Calculated properties

When the (11-20) surface of La2IrAg in R-3m (4.2 Å film) is calculated with r²SCAN, the average nearest-neighbor distance ⟨dNN⟩ is 2.776 Å, the film thickness (nucleus to nucleus) is 2.888 Å and the shortest interatomic contact is 2.656 Å.